First-principles data

crystal & space group & functional & hole mass along the b-axis [mₑ] & c-axis hole effective mass [mₑ] \\
\hline
Cd(XeF2)(BF4)2 & P21/c & r2SCAN+rVV10 & 7.2 & 12 \\